Computed values

| Compound | Space group | Functional | Mass density [g cm⁻³] | Formation energy with respect to competing phases [meV/atom] |
|---|---|---|---|---|
| monoclinic CdNi12O6(OH)10F4 | C2/m | r2SCAN+U | 5.05 | 20 |